With PBEsol on HSE06 geometries, we obtain for Al on Mg's site next to Sc on Mg's site in MgO (space group Fm-3m) (charge +1, spin 1/2, about C2v symmetry, nucleus: Sc with 6 O at 2.13 to 2.20 Å, part of the defect and with the most spin) (remark: transition-metal guests' couplings missed their lab check; the orbital term is left out, and may be large) an a$_{iso}$(⁴⁵Sc) of 32.5 MHz and an anisotropic hyperfine constant b of ⁴⁵Sc (A∥ = a + 2b) of -21.2 MHz.